DFT results

Task: estimate the HSE06-D3(BJ)//r2SCAN+rVV10 result for the reaction O-H* + O-SiH(NMe2)2* → (O)2SiH(NMe2)* + HNMe2 (later ligand exchange; following O-H* + SiH(NMe2)3 → O-SiH(NMe2)2* + HNMe2; the grafted Si is bonded to one O of the surface) on amorphous SiO2 with an areal OH density of 4.1 groups/nm² (in-plane supercell area 1.45 nm²) (remark: not checked against measurements; one patch of a glass that a learned potential made).
Answer: overall reaction energy, products separated 0.30 eV, ΔEr to the adsorbed product state, prior to desorption -0.11 eV and energy required to desorb the gaseous product 0.42 eV

Task: estimate the RPBE//r2SCAN+rVV10 result for the reaction HfCp2Cl2 → Hf(C5H5)Cl2* + C5H5* (with further changes of bonds; HfCp2Cl2 = dichlorobis(cyclopentadienyl)hafnium) on bare (001) face of TiSi2 in the C54 structure (Strukturbericht notation) (in-plane cell area 1.57 nm²) (remark: not checked against measurements; other bonds change too; the slab has a lower form).
Answer: energy of the adsorbed products relative to the separated reactants -0.74 eV

Task: estimate the r2SCAN+rVV10//rev-vdW-DF2 result for *C2H4 → *CH2CH + *H on t-WSi2(112) (tetragonal phase, Si-terminated) (remark: not checked against measurements).
Answer: ΔE_rxn (species adsorbed separately) 0.11 eV

Task: estimate the optB88-vdW//rev-vdW-DF2 result for the reaction N2* → 2 N* on N/Ti-terminated TiN(100) (remark: not checked against measurements).
Answer: ΔE_rxn (species adsorbed separately) 2.58 eV

Q: What does RPBE//rev-vdW-DF2 give for the reaction CH3C(O)CHCHCHC* + O* → CH3C(O)CHCCHC* + OH* on Ru(0001) (remark: not checked against measurements)?
A: The ΔE_rxn (species adsorbed separately) is 0.40 eV.

Q: What does optB88-vdW//rev-vdW-DF2 give for the reaction Cu(hfac)* + H* → Cu* + Hhfac* on Al-terminated θ-CuAl2(001) (Hhfac: hexafluoroacetylacetone (enol), hfac: hexafluoroacetylacetonate) (remark: this method puts whole depositions too far uphill; the surface itself rearranges)?
A: The ΔE_rxn (species adsorbed separately) is 0.36 eV.

Q: What does RPBE//rev-vdW-DF2 give for the MoF5 + Zn → MoF4 + ZnF reaction with all species adsorbed on Mo(110) (remark: this method puts whole depositions too far uphill)?
A: The ΔE_rxn (species adsorbed separately) is -0.19 eV.

Task: estimate the r2SCAN+rVV10 result for the reaction Cl* + H* → HCl(g) (recombinative desorption) at the two atoms of one dimer (Si-Cl and Si-H) on otherwise clean Si(001)-2×1, strained by −3.0% in its plane (2.22 nm² cell) (remark: not checked against measurements).
Answer: overall reaction energy, products separated 2.85 eV